## +1%-strained surface with F-Si-O-Si-CH3 dimer units
DFT-PBE results
ΔE(strain + steric): 0.02 eV per dimer

## Ag2HgI4 in I-4, interstitial H
the study of a defect (r²SCAN+rVV10, against HSE06's band edges) results
energy of formation of the defect with the Fermi energy at the gap centre, in the growth limit that favours it: 1.85 eV

## lutetium oxyfluoride in F-43m
PBEsol, harmonic results
lowest Γ-point optical phonon frequency (PBEsol, negative if imaginary): 242 cm-1
PBEsol wavenumber of the highest mode at q = 0 with no LO-TO correction: 450 cm-1
lowest cell-doubling zone-boundary phonon frequency from PBEsol (imaginary frequencies given as negative): 90 cm-1
PBEsol frequency of the most unstable phonon mode (negative, or 0 if no mode is unstable): 0 cm-1
upper edge of the PBEsol phonon spectrum: 541 cm-1
average phonon frequency (PBEsol): 289 cm-1

## NaBaPt in P63/mmc, (10-10) surface, another cut
DFT-PBE results
remark: perhaps lowered by a distortion
E_surf: 0.51 J m⁻²

## Sr2AlSbO6 in Fm-3m
DFT-HSE06 results
calculated lowest direct bandgap: 4.10 eV

## KH4F5 in P4/nbm
r²SCAN+rVV10 results
magnetic moment: 0.00 μB/atom

## La2O2BrCl in P4mm
DFT-r2SCAN results
magnetic moment: 0.00 μB/atom

## MoTi4C3N2 in R-3m
DFT-r2SCAN results
V/N: 9.9 Å3/atom

## Ba3PN in Pnma, (101) surface
r²SCAN+rVV10 results
E_surf: 0.70 J m⁻²

## Al2TeO6 in P-31m
r²SCAN+rVV10 results
density ρ: 5.56 g/cc
energy above the lowest-energy combination of other phases: 85 meV/atom
atomization energy per atom: 5.38 eV/atom

## NaK2P(11-20) in P63/mmc, atoms: as cut
r²SCAN+rVV10 results
semilocal ionization energy: 3.62 eV
semilocal EA: 2.81 eV

## Pt3Cu/Re(0001) at −0.5% strain, 180 °C
VASP (RPBE) results
lowest exchange energy E_ex with the second layer: 0.78 eV
metal–CO stretching wavenumber at the top site: 446 cm-1
C–O stretch frequency of on-top CO: 2059 cm-1